Simulation summary

Compound; Symmetry; System; Theory; Remark; Result
tetragonal Cu3AgCl4; I-42m, No. 121; -1.6% equibiaxial strain in (001); DFT-HSE06; -; "calculated smallest direct gap 2.173 eV; energy relative to the unstrained cell 0.887 meV/atom; mean in-plane stress, positive in tension -0.411 GPa"
tetragonal TlGe2Sb; I-42d, No. 122; -; optB88-vdW; doubtful: it includes the strain energy of another functional's geometry; energy of formation 0.2 eV per atom
hexagonal ReIn; P6/mmm, No. 191; constrained to the MnIn lattice; SCAN+rVV10; -; density of states within about 0.2 eV of the Fermi level 0.393 states/eV per atom
monoclinic YSeO3F; P21/m, No. 11; -; PET-MAD-S 1.6 (machine-learned potential); -; volume 17 Å³ per atom